Calculated properties

DFT-PBEsol predicts that Al₄As₂PSb in #160 has an electron effective mass of 0.33 m_0.